First-principles data

r2SCAN gives Na on Cd's site at the Te core of the Frank partial of interstitial type in cadmium(II) telluride (CdTe) (F-43m, No. 216) (b = 1/3⟨111⟩, ξ = ⟨110⟩, SF plane (111), best core geometry from the search, supercell length 18.5 Å per defect along the line) a nearest-neighbor distance of Na at the dislocation core, charge state -1 of 3.06 Å, a Löwdin Q(Na), core site, charge state -1 of 0.62 e, a core-centre distance of the minimum-energy site, charge -1 of 4.3 Å and an excess Voronoi volume, in the undecorated dislocation core, of the lowest-energy site for defect charge -1 of 8.6 %. r2SCAN predicts that Na replacing Al at an edge-type threading dislocation with an a-type Burgers vector in aluminium nitride (AlN) (P63mc, No. 186) (Burgers vector 1/3⟨11-20⟩, line along [0001], glide plane (1-100), core structure: 4 ring, one defect per 10.0 Å of line) has a nearest-neighbor distance of Na at the dislocation core, charge state -2 of 2.35 Å, a Löwdin Q(Na), core site, charge state -2 of 0.82 e, a core-centre distance of the minimum-energy site, charge -2 of 0.5 Å and an excess Voronoi volume, in the undecorated dislocation core, of the lowest-energy site for defect charge -2 of 8.5 %.